* baddeleyite (zirconium oxide), pair made of a C dopant on an O site and a Sc dopant on a Zr site, charge +1, spin 1, on the O site with 3 Zr at a mean 2.09 Å, about C1 symmetry, nucleus: Zr with 6 O at 2.04 to 2.33 Å and 1 C at 2.46 Å, 2.46 Å from the atom with the most spin: DD-PBE0 on HSE06 geometries (remark: the sign means little, as η is near 1) e²qQ/h (⁹¹Zr) -38.2 MHz